DFT results

β-silicon nitride, (0001) face, film thickness 4.4 Å by PBEsol -> ionization potential 5.89 eV
1T-titanium diselenide, Ta dopant on a Ti site, (0001)-oriented, in-plane biaxial strain of -3.6%, 1 of 9 sites doped by PBE+D3(BJ) -> average DOS within approximately ±0.4 eV of the Fermi level 0.376 states/eV per atom